Simulation summary

Formula	Theory	Remark	Result
amorphous aluminum hafnium oxide (Hf/(Al+Hf) = 0.35)	r²SCAN+rVV10	a learned potential made the glass	phonon heat capacity Cv(100 K) in the harmonic approximation 0.146 J g⁻¹ K⁻¹; phonon heat capacity Cv(150 K) in the harmonic approximation 0.237 J g⁻¹ K⁻¹; phonon heat capacity Cv(200 K) in the harmonic approximation 0.316 J g⁻¹ K⁻¹; phonon heat capacity Cv(250 K) in the harmonic approximation 0.380 J g⁻¹ K⁻¹; phonon heat capacity Cv(300 K) in the harmonic approximation 0.429 J g⁻¹ K⁻¹; phonon heat capacity Cv(400 K) in the harmonic approximation 0.494 J g⁻¹ K⁻¹
a-LaAlON (21.9 at.% La, 20.2 at.% Al, 47.5 at.% O and 10.4 at.% N)	r²SCAN+rVV10	a learned potential made the glass	phonon heat capacity Cv(500 K) in the harmonic approximation 0.492 J g⁻¹ K⁻¹; phonon heat capacity Cv(600 K) in the harmonic approximation 0.509 J g⁻¹ K⁻¹
amorphous Nb35La34Zr31 oxide	r²SCAN+rVV10	a learned potential made the glass	phonon heat capacity Cv(100 K) in the harmonic approximation 0.182 J g⁻¹ K⁻¹; phonon heat capacity Cv(150 K) in the harmonic approximation 0.269 J g⁻¹ K⁻¹; phonon heat capacity Cv(200 K) in the harmonic approximation 0.334 J g⁻¹ K⁻¹; phonon heat capacity Cv(250 K) in the harmonic approximation 0.381 J g⁻¹ K⁻¹; phonon heat capacity Cv(300 K) in the harmonic approximation 0.415 J g⁻¹ K⁻¹; phonon heat capacity Cv(400 K) in the harmonic approximation 0.458 J g⁻¹ K⁻¹
amorphous Al76Y12Zr12 oxide	r²SCAN+rVV10	a learned potential made the glass	phonon heat capacity Cv(500 K) in the harmonic approximation 0.807 J g⁻¹ K⁻¹; phonon heat capacity Cv(600 K) in the harmonic approximation 0.845 J g⁻¹ K⁻¹
Fe-B-Nb metallic glass (27 at.% B and 14 at.% Nb, balance Fe)	r²SCAN	a learned potential made the glass	phonon heat capacity Cv(100 K) in the harmonic approximation 0.214 J g⁻¹ K⁻¹; phonon heat capacity Cv(150 K) in the harmonic approximation 0.306 J g⁻¹ K⁻¹; phonon heat capacity Cv(200 K) in the harmonic approximation 0.364 J g⁻¹ K⁻¹; phonon heat capacity Cv(250 K) in the harmonic approximation 0.402 J g⁻¹ K⁻¹; phonon heat capacity Cv(300 K) in the harmonic approximation 0.427 J g⁻¹ K⁻¹; phonon heat capacity Cv(400 K) in the harmonic approximation 0.457 J g⁻¹ K⁻¹
a-SiBAlON (24.6 at.% Si, 13.1 at.% B, 3.3 at.% Al, 29.5 at.% O and 29.5 at.% N)	r²SCAN+rVV10	a learned potential made the glass	phonon heat capacity Cv(500 K) in the harmonic approximation 1.04 J g⁻¹ K⁻¹; phonon heat capacity Cv(600 K) in the harmonic approximation 1.12 J g⁻¹ K⁻¹
amorphous Si82Al18 oxynitride with 73% N	r²SCAN+rVV10	a learned potential made the glass	phonon heat capacity Cv(500 K) in the harmonic approximation 0.964 J g⁻¹ K⁻¹; phonon heat capacity Cv(600 K) in the harmonic approximation 1.03 J g⁻¹ K⁻¹
amorphous silicon boron potassium oxide (B/(Si+B+K) = 0.3, K/(Si+B+K) = 0.2)	r²SCAN+rVV10	a learned potential made the glass	phonon heat capacity Cv(500 K) in the harmonic approximation 0.990 J g⁻¹ K⁻¹; phonon heat capacity Cv(600 K) in the harmonic approximation 1.06 J g⁻¹ K⁻¹
a-SiCaON (32.9 at.% Si, 8.2 at.% Ca, 28.2 at.% O and 30.6 at.% N)	r²SCAN+rVV10	a learned potential made the glass	phonon heat capacity Cv(100 K) in the harmonic approximation 0.224 J g⁻¹ K⁻¹; phonon heat capacity Cv(150 K) in the harmonic approximation 0.374 J g⁻¹ K⁻¹; phonon heat capacity Cv(200 K) in the harmonic approximation 0.503 J g⁻¹ K⁻¹; phonon heat capacity Cv(250 K) in the harmonic approximation 0.613 J g⁻¹ K⁻¹; phonon heat capacity Cv(300 K) in the harmonic approximation 0.705 J g⁻¹ K⁻¹; phonon heat capacity Cv(400 K) in the harmonic approximation 0.840 J g⁻¹ K⁻¹
amorphous indium zinc aluminum oxide (Zn/(In+Zn+Al) = 0.28, Al/(In+Zn+Al) = 0.16)	r²SCAN+rVV10	a learned potential made the glass	phonon heat capacity Cv(100 K) in the harmonic approximation 0.187 J g⁻¹ K⁻¹; phonon heat capacity Cv(150 K) in the harmonic approximation 0.272 J g⁻¹ K⁻¹; phonon heat capacity Cv(200 K) in the harmonic approximation 0.337 J g⁻¹ K⁻¹; phonon heat capacity Cv(250 K) in the harmonic approximation 0.385 J g⁻¹ K⁻¹; phonon heat capacity Cv(300 K) in the harmonic approximation 0.420 J g⁻¹ K⁻¹; phonon heat capacity Cv(400 K) in the harmonic approximation 0.464 J g⁻¹ K⁻¹
amorphous C61B39 at 3.122 g/cm³	r²SCAN+rVV10	a learned potential made the glass; the glass is under strong stress	phonon heat capacity Cv(100 K) in the harmonic approximation 0.0844 J g⁻¹ K⁻¹; phonon heat capacity Cv(150 K) in the harmonic approximation 0.228 J g⁻¹ K⁻¹; phonon heat capacity Cv(200 K) in the harmonic approximation 0.411 J g⁻¹ K⁻¹; phonon heat capacity Cv(250 K) in the harmonic approximation 0.606 J g⁻¹ K⁻¹; phonon heat capacity Cv(300 K) in the harmonic approximation 0.796 J g⁻¹ K⁻¹; phonon heat capacity Cv(400 K) in the harmonic approximation 1.12 J g⁻¹ K⁻¹
a-Se-Sb-Te (30 at.% Sb and 24 at.% Te, balance Se)	r²SCAN+rVV10	a learned potential made the glass	phonon heat capacity Cv(500 K) in the harmonic approximation 0.238 J g⁻¹ K⁻¹; phonon heat capacity Cv(600 K) in the harmonic approximation 0.239 J g⁻¹ K⁻¹
amorphous aluminum niobium hafnium oxide (Nb/(Al+Nb+Hf) = 0.27, Hf/(Al+Nb+Hf) = 0.07)	r²SCAN+rVV10	a learned potential made the glass	phonon heat capacity Cv(100 K) in the harmonic approximation 0.185 J g⁻¹ K⁻¹; phonon heat capacity Cv(150 K) in the harmonic approximation 0.309 J g⁻¹ K⁻¹; phonon heat capacity Cv(200 K) in the harmonic approximation 0.415 J g⁻¹ K⁻¹; phonon heat capacity Cv(250 K) in the harmonic approximation 0.500 J g⁻¹ K⁻¹; phonon heat capacity Cv(300 K) in the harmonic approximation 0.566 J g⁻¹ K⁻¹; phonon heat capacity Cv(400 K) in the harmonic approximation 0.655 J g⁻¹ K⁻¹
W-Ni-Nb-Mo metallic glass (14 at.% Ni, 13 at.% Nb and 11 at.% Mo, balance W)	r²SCAN	a learned potential made the glass; some cells are partly ordered	phonon heat capacity Cv(100 K) in the harmonic approximation 0.117 J g⁻¹ K⁻¹; phonon heat capacity Cv(150 K) in the harmonic approximation 0.143 J g⁻¹ K⁻¹; phonon heat capacity Cv(200 K) in the harmonic approximation 0.154 J g⁻¹ K⁻¹; phonon heat capacity Cv(250 K) in the harmonic approximation 0.160 J g⁻¹ K⁻¹; phonon heat capacity Cv(300 K) in the harmonic approximation 0.164 J g⁻¹ K⁻¹; phonon heat capacity Cv(400 K) in the harmonic approximation 0.167 J g⁻¹ K⁻¹
a-Ge-Se-Te-P (31 at.% Se, 19 at.% Te and 8 at.% P, balance Ge)	r²SCAN+rVV10	a learned potential made the glass	phonon heat capacity Cv(500 K) in the harmonic approximation 0.299 J g⁻¹ K⁻¹; phonon heat capacity Cv(600 K) in the harmonic approximation 0.301 J g⁻¹ K⁻¹
amorphous Sb19Te47S34	r²SCAN+rVV10	a learned potential made the glass	phonon heat capacity Cv(100 K) in the harmonic approximation 0.194 J g⁻¹ K⁻¹; phonon heat capacity Cv(150 K) in the harmonic approximation 0.224 J g⁻¹ K⁻¹; phonon heat capacity Cv(200 K) in the harmonic approximation 0.240 J g⁻¹ K⁻¹; phonon heat capacity Cv(250 K) in the harmonic approximation 0.248 J g⁻¹ K⁻¹; phonon heat capacity Cv(300 K) in the harmonic approximation 0.253 J g⁻¹ K⁻¹; phonon heat capacity Cv(400 K) in the harmonic approximation 0.258 J g⁻¹ K⁻¹
a-Te-As-In (16 at.% As and 8 at.% In, balance Te)	r²SCAN+rVV10	a learned potential made the glass	phonon heat capacity Cv(500 K) in the harmonic approximation 0.209 J g⁻¹ K⁻¹; phonon heat capacity Cv(600 K) in the harmonic approximation 0.210 J g⁻¹ K⁻¹
a-SiCaBON (19.9 at.% Si, 11.6 at.% Ca, 8.4 at.% B, 52.3 at.% O and 7.8 at.% N)	r²SCAN+rVV10	a learned potential made the glass	phonon heat capacity Cv(500 K) in the harmonic approximation 0.963 J g⁻¹ K⁻¹; phonon heat capacity Cv(600 K) in the harmonic approximation 1.02 J g⁻¹ K⁻¹
amorphous silicon lithium boron oxide (Li/(Si+Li+B) = 0.25, B/(Si+Li+B) = 0.14)	r²SCAN+rVV10	a learned potential made the glass	phonon heat capacity Cv(500 K) in the harmonic approximation 1.10 J g⁻¹ K⁻¹; phonon heat capacity Cv(600 K) in the harmonic approximation 1.18 J g⁻¹ K⁻¹
amorphous hafnium tantalum oxide (Ta/(Hf+Ta) = 0.38)	r²SCAN+rVV10	a learned potential made the glass	phonon heat capacity Cv(500 K) in the harmonic approximation 0.329 J g⁻¹ K⁻¹; phonon heat capacity Cv(600 K) in the harmonic approximation 0.340 J g⁻¹ K⁻¹
a-Se-Ge-P (21 at.% Ge and 9 at.% P, balance Se)	r²SCAN+rVV10	a learned potential made the glass	phonon heat capacity Cv(100 K) in the harmonic approximation 0.221 J g⁻¹ K⁻¹; phonon heat capacity Cv(150 K) in the harmonic approximation 0.269 J g⁻¹ K⁻¹; phonon heat capacity Cv(200 K) in the harmonic approximation 0.294 J g⁻¹ K⁻¹; phonon heat capacity Cv(250 K) in the harmonic approximation 0.309 J g⁻¹ K⁻¹; phonon heat capacity Cv(300 K) in the harmonic approximation 0.317 J g⁻¹ K⁻¹; phonon heat capacity Cv(400 K) in the harmonic approximation 0.327 J g⁻¹ K⁻¹
a-Ge-Te-As-Sn (31 at.% Te, 20 at.% As and 8 at.% Sn, balance Ge)	r²SCAN+rVV10	a learned potential made the glass	phonon heat capacity Cv(500 K) in the harmonic approximation 0.262 J g⁻¹ K⁻¹; phonon heat capacity Cv(600 K) in the harmonic approximation 0.263 J g⁻¹ K⁻¹
amorphous silicon aluminum boron oxide (Al/(Si+Al+B) = 0.28, B/(Si+Al+B) = 0.2)	r²SCAN+rVV10	a learned potential made the glass	phonon heat capacity Cv(500 K) in the harmonic approximation 1.02 J g⁻¹ K⁻¹; phonon heat capacity Cv(600 K) in the harmonic approximation 1.09 J g⁻¹ K⁻¹
a-Se-Ge-S (26 at.% Ge and 17 at.% S, balance Se)	r²SCAN+rVV10	a learned potential made the glass	phonon heat capacity Cv(500 K) in the harmonic approximation 0.350 J g⁻¹ K⁻¹; phonon heat capacity Cv(600 K) in the harmonic approximation 0.353 J g⁻¹ K⁻¹
amorphous Zn79In13Sn8 oxide	r²SCAN+rVV10	a learned potential made the glass	phonon heat capacity Cv(500 K) in the harmonic approximation 0.520 J g⁻¹ K⁻¹; phonon heat capacity Cv(600 K) in the harmonic approximation 0.533 J g⁻¹ K⁻¹
amorphous gallium silicon oxide (Si/(Ga+Si) = 0.3)	r²SCAN+rVV10	a learned potential made the glass	phonon heat capacity Cv(100 K) in the harmonic approximation 0.218 J g⁻¹ K⁻¹; phonon heat capacity Cv(150 K) in the harmonic approximation 0.329 J g⁻¹ K⁻¹; phonon heat capacity Cv(200 K) in the harmonic approximation 0.418 J g⁻¹ K⁻¹; phonon heat capacity Cv(250 K) in the harmonic approximation 0.488 J g⁻¹ K⁻¹; phonon heat capacity Cv(300 K) in the harmonic approximation 0.544 J g⁻¹ K⁻¹; phonon heat capacity Cv(400 K) in the harmonic approximation 0.622 J g⁻¹ K⁻¹
a-Te-Sb-Se (32 at.% Sb and 18 at.% Se, balance Te)	r²SCAN+rVV10	a learned potential made the glass	phonon heat capacity Cv(100 K) in the harmonic approximation 0.178 J g⁻¹ K⁻¹; phonon heat capacity Cv(150 K) in the harmonic approximation 0.195 J g⁻¹ K⁻¹; phonon heat capacity Cv(200 K) in the harmonic approximation 0.203 J g⁻¹ K⁻¹; phonon heat capacity Cv(250 K) in the harmonic approximation 0.206 J g⁻¹ K⁻¹; phonon heat capacity Cv(300 K) in the harmonic approximation 0.208 J g⁻¹ K⁻¹; phonon heat capacity Cv(400 K) in the harmonic approximation 0.210 J g⁻¹ K⁻¹
a-IGTO (In:Ga:Sn = 46:37:17)	r²SCAN+rVV10	a learned potential made the glass	phonon heat capacity Cv(500 K) in the harmonic approximation 0.467 J g⁻¹ K⁻¹; phonon heat capacity Cv(600 K) in the harmonic approximation 0.481 J g⁻¹ K⁻¹
Fe-B-C metallic glass (16 at.% B and 5 at.% C, balance Fe)	r²SCAN	a learned potential made the glass	phonon heat capacity Cv(100 K) in the harmonic approximation 0.232 J g⁻¹ K⁻¹; phonon heat capacity Cv(150 K) in the harmonic approximation 0.333 J g⁻¹ K⁻¹; phonon heat capacity Cv(200 K) in the harmonic approximation 0.395 J g⁻¹ K⁻¹; phonon heat capacity Cv(250 K) in the harmonic approximation 0.434 J g⁻¹ K⁻¹; phonon heat capacity Cv(300 K) in the harmonic approximation 0.459 J g⁻¹ K⁻¹; phonon heat capacity Cv(400 K) in the harmonic approximation 0.489 J g⁻¹ K⁻¹
amorphous Zr59B25Ti16	r²SCAN	a learned potential made the glass	phonon heat capacity Cv(500 K) in the harmonic approximation 0.368 J g⁻¹ K⁻¹; phonon heat capacity Cv(600 K) in the harmonic approximation 0.374 J g⁻¹ K⁻¹
amorphous Si61Al30Ge9 oxide	r²SCAN+rVV10	a learned potential made the glass	phonon heat capacity Cv(100 K) in the harmonic approximation 0.253 J g⁻¹ K⁻¹; phonon heat capacity Cv(150 K) in the harmonic approximation 0.400 J g⁻¹ K⁻¹; phonon heat capacity Cv(200 K) in the harmonic approximation 0.524 J g⁻¹ K⁻¹; phonon heat capacity Cv(250 K) in the harmonic approximation 0.627 J g⁻¹ K⁻¹; phonon heat capacity Cv(300 K) in the harmonic approximation 0.712 J g⁻¹ K⁻¹; phonon heat capacity Cv(400 K) in the harmonic approximation 0.840 J g⁻¹ K⁻¹
a-AlSiLaON (18.8 at.% Al, 13 at.% Si, 6.5 at.% La, 56.7 at.% O and 4.9 at.% N)	r²SCAN+rVV10	a learned potential made the glass	phonon heat capacity Cv(100 K) in the harmonic approximation 0.207 J g⁻¹ K⁻¹; phonon heat capacity Cv(150 K) in the harmonic approximation 0.330 J g⁻¹ K⁻¹; phonon heat capacity Cv(200 K) in the harmonic approximation 0.434 J g⁻¹ K⁻¹; phonon heat capacity Cv(250 K) in the harmonic approximation 0.520 J g⁻¹ K⁻¹; phonon heat capacity Cv(300 K) in the harmonic approximation 0.589 J g⁻¹ K⁻¹; phonon heat capacity Cv(400 K) in the harmonic approximation 0.687 J g⁻¹ K⁻¹